compound, method, Al-C bond length in the transition state (breaking bond) [Å], magnitude of the imaginary frequency at the transition state in the rigid-slab approximation [cm⁻¹], q_Bader(ads) at the TS [e], zero-point vibrational energy correction to the forward reaction barrier [eV]
elementary step *Al(CH3CH(CH2)CH3)2F → *Al(CH3CH(CH2)CH3)F + *CH3CH(CH2)CH3 over the Al-terminated Ni2Al3 (10-11) facet, rev-vdW-DF2, 2.40, 23, -1.31, 0.03
reaction Al(C2H5)(Cp)* → Al(Cp)* + C2H5* on Al-terminated NiAl(100), rev-vdW-DF2, 3.56, 163, -3.27, -0.03